DFT results

V₂Nb₄C₃N₃ (C2/m), (100) surface, 13.7 Å thick film
functional: DFT (PBE)
theoretical band gap: 0.00 eV